Simulation summary

crystal, case, functional, remark, initial-state O 1s core-level shift (CLS) from the mean O binding energy in the defect-free film [eV], initial-state chemical shift of the O 1s XPS binding energy from the same atom's defect-free value [eV]
amorphous In-Ga-Zn oxide (In:Ga:Zn = 3:2:1), "O atom (bonded to 2 In, 1 Ga and 1 Zn; 3.26 Å from the defect) at an O vacancy with one H 6.8 Å away (charge +1; as H on metal; the missing O was bonded to 2 In, 1 Ga and 1 Zn; the metals nearest to the vacant site are Zn at 1.9 Å, In at 1.9 Å, Ga at 2.3 Å, In at 2.5 Å and In at 3.4 Å)", r²SCAN, "not checked against measurements; a learned potential made the glass; includes a lasting rearrangement of the glass; without the cell's charged background, about 0.2 eV higher per unit of positive charge; with the core hole its sign may differ", -0.24, 0.15
a-InZnO (In:Zn = 2:1), "O atom (bonded to 3 In and 1 Zn; 2.61 Å from the defect) at an O vacancy (charge +2; the missing O was bonded to 4 In; nearest metals In at 2.4 Å, In at 2.4 Å, In at 2.7 Å, In at 2.9 Å and Zn at 3.6 Å)", r²SCAN, "not checked against measurements; a learned potential made the glass; without the cell's charged background, about 0.2 eV higher per unit of positive charge; with the core hole its sign may differ", 0.43, 0.43